* Mg2Pd8Sb (space group C2/m): r2SCAN permittivity at 633 nm (ε1) -7.2, permittivity at 633 nm (ε2) 18
* NbW3 (space group P4/mmm): r2SCAN permittivity at 633 nm (ε1) -3.5, permittivity at 633 nm (ε2) 24
* Ga3Ni4Ti2 (space group C2/m): r2SCAN permittivity at 633 nm (ε1) 11, permittivity at 633 nm (ε2) 20
* Sr3PtIn3Ge2 (space group P-62m): r2SCAN permittivity at 633 nm (ε1) -1.5, permittivity at 633 nm (ε2) 28
* Al2Au3NiHf2 (space group P3m1): r2SCAN permittivity at 633 nm (ε1) 8.5, permittivity at 633 nm (ε2) 16
* IrMnCrV (space group F-43m): r2SCAN permittivity at 633 nm (ε1) 14, permittivity at 633 nm (ε2) 34
* ZrTiGa (space group P4/nmm): r2SCAN permittivity at 633 nm (ε1) 1.4, permittivity at 633 nm (ε2) 16
* InHg2Br (space group Cmcm): r²SCAN+rVV10 permittivity at 633 nm (ε1) 29, permittivity at 633 nm (ε2) 12
* Ni4LaSi4 (space group I4/m): r2SCAN permittivity at 633 nm (ε1) 6.7, permittivity at 633 nm (ε2) 26
* Al3GaIrSr (space group Pmma): r2SCAN permittivity at 633 nm (ε1) 17, permittivity at 633 nm (ε2) 23
* Nb2Mn (space group I4/mmm): r2SCAN permittivity at 633 nm (ε1) 3.3, permittivity at 633 nm (ε2) 43
* NiFe (space group P-6m2): r2SCAN permittivity at 633 nm (ε1) -7.9, permittivity at 633 nm (ε2) 20
* Pd6Sc2B (space group R-3m): r2SCAN permittivity at 633 nm (ε1) 14, permittivity at 633 nm (ε2) 30
* RuLaP2 (space group P2_1/m): r2SCAN permittivity at 633 nm (ε1) 5.5, permittivity at 633 nm (ε2) 17
* Cr2GeC MAX phase: r2SCAN permittivity at 633 nm (ε1) 3.6, permittivity at 633 nm (ε2) 22
* Ir6Ru2V (space group C2/m): r2SCAN permittivity at 633 nm (ε1) -20, permittivity at 633 nm (ε2) 45
* RuIrTe6 (space group P-1): r²SCAN+rVV10 permittivity at 633 nm (ε1) 12, permittivity at 633 nm (ε2) 18
* Fe3Mn (space group P-6m2): r2SCAN permittivity at 633 nm (ε1) -1.5, permittivity at 633 nm (ε2) 19
* Ga4IrCo3 (space group I4/mmm): r2SCAN permittivity at 633 nm (ε1) 0.20, permittivity at 633 nm (ε2) 17
* Al2AuPd3 (space group P2_1/m): r2SCAN permittivity at 633 nm (ε1) -9.5, permittivity at 633 nm (ε2) 13
* Rh3Sc2Si5 (space group C2/c): r2SCAN permittivity at 633 nm (ε1) 5.9, permittivity at 633 nm (ε2) 18
* Zn5Cu (space group Amm2): r2SCAN permittivity at 633 nm (ε1) -3.0, permittivity at 633 nm (ε2) 45
* Ti6Ir5Zn (space group C2/m): r2SCAN permittivity at 633 nm (ε1) 5.4, permittivity at 633 nm (ε2) 28
* Mg7Al13 (space group P-3m1): r2SCAN permittivity at 633 nm (ε1) -40, permittivity at 633 nm (ε2) 26